Calculated properties

polar orthorhombic ZrO$_{2}$ whose cation sites are 6.25% Gd and 3.12% Ti, with 1.56% of the O sites vacant to compensate (zero stress, one Zr$_{29}$Gd$_{2}$TiO$_{63}$ SQS supercell, coherent switching, oxygen moving across the cation planes, Pbcm pathway) was studied in HSE06 on r2SCAN+rVV10 geometries (remark: 4f levels left out), where its calculated energy gap (at the transition state) equals 4.66 eV.